At the harmonic transition-state theory on r2SCAN+rVV10//rev-vdW-DF2 level, the reaction Ru(tmm)(CO)2* → Ru(tmm)(CO)* + CO* on Ru(10-15) (tmm: trimethylenemethane) (remark: the same calculation in rev-vdW-DF2 missed its lab check on barriers) shows a log10 of the forward rate constant in s⁻¹ (200 °C) of 10.7, a log10 of the forward rate constant in s⁻¹ (300 °C) of 11.2, a log10 of the forward rate constant in s⁻¹ (400 °C) of 11.6 and a log10 of the backward rate constant in s⁻¹ (300 °C, per site at unit coverages) of 8.6.
According to harmonic transition-state theory on rev-vdW-DF2, the Zn(C2H5)F* fragmentation step giving ZnF* + C2H5* on an Mo(110) slab (remark: this method missed its lab check on barriers) has a log10 of the forward rate constant in s⁻¹ (200 °C) of 12.1, a log10 of the forward rate constant in s⁻¹ (300 °C) of 12.2, a log10 of the forward rate constant in s⁻¹ (400 °C) of 12.3, a log10 of the backward rate constant in s⁻¹ (300 °C, per site at unit coverages) of 4.4 and a log10 of the reaction probability per collision from the gas (300 °C) of 0.0.
According to harmonic transition-state theory on optB88-vdW//rev-vdW-DF2, the elementary step SiHF* + * → SiH* + F* on Rh(111) (remark: the same calculation in rev-vdW-DF2 missed its lab check on barriers) has a log10 of the forward rate constant in s⁻¹ (200 °C) of 0.4, a log10 of the forward rate constant in s⁻¹ (300 °C) of 2.5, a log10 of the forward rate constant in s⁻¹ (400 °C) of 4.0 and a log10 of the backward rate constant in s⁻¹ (300 °C, per site at unit coverages) of 11.6.
According to harmonic transition-state theory on rev-vdW-DF2, the reaction CHCH2CCCHCHC* + O* → CHCHCCCHCHC* + OH* on the Ir(211) surface (remark: this method missed its lab check on barriers) has a log10 of the forward rate constant in s⁻¹ (200 °C, per site at unit coverages) of 3.6, a log10 of the forward rate constant in s⁻¹ (300 °C, per site at unit coverages) of 5.2, a log10 of the forward rate constant in s⁻¹ (400 °C, per site at unit coverages) of 6.4 and a log10 of the backward rate constant in s⁻¹ (300 °C, per site at unit coverages) of 4.5.
According to harmonic transition-state theory on RPBE//rev-vdW-DF2, the reaction Ni(Cp)* + H* → Ni* + CpH* on Al/Ni-terminated NiAl(110) (remark: the saddle is only one stage's, and another may be higher; DFT didn't follow the whole path) has a log10 of the forward rate constant in s⁻¹ (200 °C, per site at unit coverages) of -18.5, a log10 of the forward rate constant in s⁻¹ (300 °C, per site at unit coverages) of -13.1, a log10 of the forward rate constant in s⁻¹ (400 °C, per site at unit coverages) of -9.4 and a log10 of the backward rate constant in s⁻¹ (300 °C, per site at unit coverages) of 5.1.
According to harmonic transition-state theory on RPBE//rev-vdW-DF2, the reaction CH4* → CH3* + H* on Ni/Si-terminated NiSi(111) has a log10 of the forward rate constant in s⁻¹ (200 °C) of -3.5, a log10 of the forward rate constant in s⁻¹ (300 °C) of -1.1, a log10 of the forward rate constant in s⁻¹ (400 °C) of 0.6, a log10 of the backward rate constant in s⁻¹ (300 °C, per site at unit coverages) of -5.5 and a log10 of the reaction probability per collision from the gas (300 °C) of -14.3.
At the harmonic transition-state theory on rev-vdW-DF2 level, CH2CHC* dissociation to CH2* + CHC* on Si-precovered CoSi(100) (Co/Si termination, 15.4 Si adatoms nm⁻²) (simulation cell of 1.17 nm² in the surface plane) (remark: this method missed its lab check on clean surfaces' barriers; the barrier may be too high, as the path starts above the reactants' lowest state) shows a log10 of the forward rate constant in s⁻¹ (200 °C) of -13.7, a log10 of the forward rate constant in s⁻¹ (300 °C) of -9.2 and a log10 of the forward rate constant in s⁻¹ (400 °C) of -6.0.
According to harmonic transition-state theory on rev-vdW-DF2, the reaction Al(CH3CH(CH2)CH3)3* → Al(CH3CH(CH2)CH3)2* + CH3CH(CH2)CH3* on Al-terminated Al3Ta(110) (remark: this method missed its lab check on barriers) has a log10 of the forward rate constant in s⁻¹ (200 °C) of 12.2, a log10 of the forward rate constant in s⁻¹ (300 °C) of 12.3, a log10 of the forward rate constant in s⁻¹ (400 °C) of 12.3, a log10 of the backward rate constant in s⁻¹ (300 °C, per site at unit coverages) of 8.3 and a log10 of the reaction probability per collision from the gas (300 °C) of 0.0.
At the harmonic transition-state theory on r2SCAN+rVV10//rev-vdW-DF2 level, the surface reaction NH3(ads) + O(ads) → NH2(ads) + OH(ads) on Mo/N-terminated β-Mo2N(001) (remark: the same calculation in rev-vdW-DF2 missed its lab check on barriers; the program warned about an electronic state; a lower minimum lies just before the saddle) shows a log10 of the forward rate constant in s⁻¹ (200 °C, per site at unit coverages) of 11.4, a log10 of the forward rate constant in s⁻¹ (300 °C, per site at unit coverages) of 11.4 and a log10 of the forward rate constant in s⁻¹ (400 °C, per site at unit coverages) of 11.4.
At the harmonic transition-state theory on r2SCAN+rVV10//rev-vdW-DF2 level, Ti(C2H5)Cl3(ads) → TiCl3(ads) + C2H5(ads) on Al3Ti(110) with Al termination (remark: the same calculation in rev-vdW-DF2 missed its lab check on barriers) shows a log10 of the forward rate constant in s⁻¹ (200 °C) of 8.0, a log10 of the forward rate constant in s⁻¹ (300 °C) of 9.0 and a log10 of the forward rate constant in s⁻¹ (400 °C) of 9.8.
According to harmonic transition-state theory on RPBE//rev-vdW-DF2, the step in which adsorbed Al(C2H5)3Cl and adsorbed RhCl2 react to give adsorbed Al(C2H5)2Cl and adsorbed Rh(C2H5)Cl2 on Al/Rh-terminated RhAl(110) (remark: the saddle is only one stage's, and another may be higher; DFT didn't follow the whole path) has a log10 of the forward rate constant in s⁻¹ (200 °C, per site at unit coverages) of 3.7, a log10 of the forward rate constant in s⁻¹ (300 °C, per site at unit coverages) of 5.4, a log10 of the forward rate constant in s⁻¹ (400 °C, per site at unit coverages) of 6.6 and a log10 of the backward rate constant in s⁻¹ (300 °C, per site at unit coverages) of 1.1.